{"formula": "underdense amorphous InGaZnO₄ of density 5.53 g/cm³", "case": "O atom (bonded to 2 Ga and 1 Zn; 2.81 Å from the defect) at interstitial H (charge -1; as a hydroxyl; nearest metals Ga at 2.3 Å, Zn at 2.4 Å, Zn at 2.7 Å, Ga at 2.8 Å and In at 2.9 Å)", "xc": "r2SCAN", "remark": "such values missed their lab check; a learned potential made the glass; metals trap two of the electrons, and in HSE06 such forms are almost never as stable as charge +1", "C_Q (e²qQ/h) of ¹⁷O [MHz]": 5.27, "η (EFG)": 0.29}
{"formula": "amorphous In-Ga-Zn oxide (In:Ga:Zn = 2:1:1)", "case": "O atom (bonded to 2 In and 2 Zn; 2.80 Å from the defect) at interstitial H (charge +1; as a hydroxyl; nearest metals Zn at 2.3 Å, Ga at 2.4 Å, Zn at 2.9 Å, Zn at 3.0 Å and In at 3.0 Å)", "xc": "LAK on r²SCAN geometries", "remark": "such values missed their lab check; a learned potential made the glass; the structure isn't a minimum in HSE06", "C_Q (e²qQ/h) of ¹⁷O [MHz]": -1.78}